First-principles data

Within r2SCAN+SOC, a (112̄0)-oriented surface of Ti₄C₃Bi (R3̄m, No. 166) (thickness t = 4.7 Å) is found to have a surface formation energy of 2.43 J/m².

The (110) surface of ScZrRuCo (P4mm) (6.7 Å film) was studied in DFT-PBEsol, where its surface formation energy equals 2.19 J/m².

Within WC, a (0001)-oriented surface of Ca₂Pd₆Sn (P3̄m1, No. 164) (thickness t = 6.0 Å) is found to have a near-Fermi-level density of states (DOS, window half-width ≈ 0.2 eV) of 0.276 states/eV per atom.

A (001)-oriented surface of V₂TiO₅ (Cmcm, No. 63) (thickness t = 4.9 Å) was studied in PBEsol+DMFT, where its largest persistent d-electron local moment in the paramagnet equals 1.941 Bohr magnetons and its largest instantaneous d-shell magnetic moment equals 2.178 Bohr magnetons.

The (11-20) surface of CeTi2O6 (P-31m) (7.6 Å film) was studied in DFT-PBEsol, where its electron affinity (EA) equals 5.20 eV.

Sc₂IrO₆ (P4₂/mnm, No. 136) was studied in vdW-DF-cx, where its near-Fermi-level density of states (DOS, window half-width ≈ 0.4 eV) equals 0.592 states/eV per atom.

Within DFT-r2SCAN, CuIn₄AlSe₈ (P4̄2m, No. 111) is found to have an a of 5.837 Å and a c-axis lattice parameter of 11.31 Å.

The (110) surface of Ga (Cmcm) (15.7 Å film) was studied in DFT-PBEsol, where its near-Fermi-level density of states (DOS, window half-width ≈ 0.4 eV) equals 0.377 states/eV per atom.

Within MACE-MPA-0 (machine-learned potential), a neutral vanadium-on-aluminum antisite defect in V₃AlC₂ (P6₃/mmc, No. 194) (48-site supercell, all Δμ = 0 relative to the elemental phases) is found to have a defect formation energy of 1.12 eV.

Within DFT-HSE06, a Ti_P (q = 0) center in TiPt₅P (P4/mmm, No. 123) (28-site supercell, all Δμ = 0 relative to the elemental phases) (remark: doubtful: it includes the strain energy of another functional's geometry) is found to have a defect formation energy of -0.69 eV.

A Ge_As center (site 5 of 6) in In₃Ga₄PAs₆ (Cm, No. 8) (Ge doping level: 16.7%) was studied in DFT-r2SCAN, where its a equals 18.13 Å, its unit cell dimension b equals 4.075 Å, its c-axis lattice parameter equals 10.13 Å and its volumetric strain based on volume per atom equals 0.136 %.

A (100) thin film of Sc₅SiSe₄ (~9 Å slab cut parallel to {310} of the cubic parent structure, with Te occupying the outermost Se sites) was studied in WC, where its workfunction equals 3.23 eV.

TiW₅AlCu (Pmm2, No. 25) was studied in HSE12s, where its computed band gap E_g equals 0.00 eV.

Within DFT-PBEsol, AuBi₂Te (R3̄m, No. 166) (remark: doubtful: it relaxed to a cell whose proportions differ from the given one's by over 8%) is found to have an elastic constant C13 of 68.58 GPa, an elastic constant C33 of 92.04 GPa, an elastic constant C44 of 33.81 GPa, a Poisson's ratio from the Hill-averaged bulk and shear moduli of 0.397, a v_L (polycrystal) of 2.790 km s⁻¹ and a transverse acoustic velocity v_T in polycrystalline form of 1.155 km s⁻¹.

Within r2SCAN+rVV10, an Au_Ag center (site 1 of 2) in Ag₂CuAsS₄ (I4̄, No. 82) (substituted fraction x = 1/8) is found to have an energy of substitution of 0.68 eV.

Within PBEsol+DMFT, Cu substituting for Ge in ZnGeO3 (Pnma) (1 in 8) is found to have a largest persistent d-electron local moment in the paramagnet of 0.433 Bohr magnetons and a largest instantaneous d-shell magnetic moment of 0.976 Bohr magnetons.